Calculations on a (001)-oriented cubic BCsH4 surface (F-43m) (3.6 Å thick film) with PBEsol yield an ionization potential of 6.23 eV. Calculations on the (11-20) surface of ZnSiO3 (R3m) (6.3 Å film) with r2SCAN yield an ionization potential of 6.62 eV. Calculations on a two-dimensional crystal of triclinic AgO3Se (P-1) (1L) with vdW-DF3-opt2 yield an ionization potential of 6.80 eV. With PBEsol, we obtain for the (11-20) surface of CdHg3ZnTe5 (R3m) (6.8 Å film) an ionization potential of 5.02 eV.